Computed values

Sc4CSn2 in I4/mmm, Si(C) defect, 1 out of 5 | HSE (remark: doubtful: it includes the strain energy of another functional's geometry) | substitutional energy 2.5 eV
Rh3Ru(10-10) slab in P63/mmc, 9.3-Å-thick slab | HISS (remark: doubtful: it includes the strain energy of another functional's geometry) | specific surface energy 2.4 J/m2
Ni12Hf2Si7 in P-3 | HISS | DOS within ~0.4 eV of EF 0.329 states/eV per atom
CuNiSrSi(11-20) slab in P-6m2, 6.1-Å-thick slab | GAM | DOS within ~0.2 eV of EF 0.790 states/eV per atom
Al2CrNb3C2 in P3m1 | r²SCAN | volume per atom 14 Å³/atom
MoTaS2Se2 in P3m1 | r2SCAN+rVV10 | cell length a 3.316 Å | lattice parameter c 25.35 Å
TiCoAl2 in R3m, (11-20) surface, 4.3 Å film | r²SCAN | DOS within ~0.2 eV of EF 0.870 states/eV per atom
ordered CaHf0.5Zr0.5Sb2 in P2/m, Hf(Zr)[0] defect, periodic cell with 32 atoms | AM05 | DOS within ~0.4 eV of EF 0.278 states/eV per atom
CaRuCuSi2, (100) film, about 8 Å thick, with Mg for the outermost Ca | MGGAC | E_vac − EF 4.6 eV
PtNiLa2O6 in C2/m, Cr(Ni) defect, 1 out of 4 | SOGGA (remark: not the ground state) | calculated widest band gap in the vicinity of the Fermi level 0.364 eV | calculated energy gap between occupied and unoccupied states 0.000 eV
MnRbO6I in P312 | r²SCAN | max. atomic spin moment ms 2.808 μ_B
BiAlO3 in C2/m | GGA-PBEsol | volume per atom 12 Å³/atom
ordered CoGe0.2Si0.8(110) slab in P4/m, 13.6-Å-thick slab | GGA-PBEsol | E_vac − EF 4.6 eV
Ag4Ni4Mg in I4/mmm | GGA-PBEsol | net magnetic moment μ 0.1 μ_B/atom
ordered Sn0.5Ge0.5O in P4/nmm, H(i)[0] defect, periodic cell with 32 atoms | HSE | calculated widest band gap in the vicinity of the Fermi level 1.112 eV | calculated energy gap between occupied and unoccupied states 0.000 eV
N5S5Cl in C2/c, I(Cl) defect, 1 out of 4 | r2SCAN+D4 | calculated widest band gap in the vicinity of the Fermi level 1.200 eV | calculated energy gap between occupied and unoccupied states 1.200 eV
AgInSn2 in P4/mmm, (110) surface, 9.3 Å film | GGA-PBEsol | E_vac − EF 4.1 eV
IrSb in P63/mmc, (11-20) surface, 10.0 Å film | optPBE-vdW (remark: doubtful: it includes the strain energy of another functional's geometry) | specific surface energy 1.1 J/m2
AlHf2B6 in P6/mmm | HSE | DOS within ~0.2 eV of EF 0.120 states/eV per atom
PtSe2Br2 in C2/m, sheet, 2 layers | r2SCAN+D3(BJ) | IP 6.3 eV
ReCsF6(11-20) slab in R-3, 12.1-Å-thick slab | r²SCAN | electron affinity 5.8 eV
AlGa3In3Sb7 in Cm, H(i)[0] defect, periodic cell with 42 atoms | GGA-PBEsol (remark: doubtful) | net spin magnetic moment per cell 0.375 μ_B | max. atomic spin moment ms 0.018 μ_B
BiCaS2Cl in C2/m, Ge(Bi) defect, 1 out of 6 | HSE | calculated energy gap between occupied and unoccupied states 1.424 eV | net spin magnetic moment per cell 1 μ_B | max. atomic spin moment ms 0.286 μ_B
YInSe2 in R-3m | HSE | calculated band gap 1.3 eV
RhMg2Sr(11-20) slab in R3m, 9.2-Å-thick slab | GGA-PBEsol | DOS within ~0.2 eV of EF 0.563 states/eV per atom
Y4SiPSe2 in P2/m | TM | DOS within ~0.4 eV of EF 0.247 states/eV per atom
ordered Mg0.5Cd0.5S(100) slab in P-4m2, 18.3-Å-thick slab | r2SCAN+D4 | electron affinity 3.8 eV
V7Ba8O22 in R-3m, Ti(V) defect (site 4 of 4), 1 out of 7 | HSE03 | net spin magnetic moment per cell 6 μ_B | max. atomic spin moment ms 1.948 μ_B
Mo3Ir in Pm-3n, Re substituting for Ir, 1 in 8 | r²SCAN | DOS within ~0.4 eV of EF 1.002 states/eV per atom
GaFe6Si in P4/mmm, Os(Fe) defect (site 2 of 3), with 16.7% osmium | HSE | DOS within ~0.4 eV of EF 0.419 states/eV per atom | DOS spin polarization near EF -49.91 % | net spin magnetic moment per cell 14.32 μ_B | max. atomic spin moment ms 2.845 μ_B
Al2Ca4N, (110)-oriented slab, slab thickness of about 8 Å, surface indexed in the ordered cell | GGA-PBEsol | E_vac − EF 2.8 eV
Pt2Nb in Immm | PBEsol+DMFT | highest long-lived on-site d-electron moment in the paramagnetic (PM) phase 0.092 μ_B | largest instantaneous d-shell magnetic moment 1.720 μ_B | mass enhancement m*/m 1.059